First-principles data

TmFe6Sn6 (P6/mmm) by r2SCAN -> Tm 5d orbital occupancy per atom 2.6, occupied Tm 5d band center relative to the Fermi level -2.99 eV, Fe 3d orbital occupancy per atom 6.8, occupied Fe 3d band center relative to the Fermi level -2.91 eV, Sn 5s orbital occupancy per atom 1.4, occupied Sn 5s band center relative to the Fermi level -8.11 eV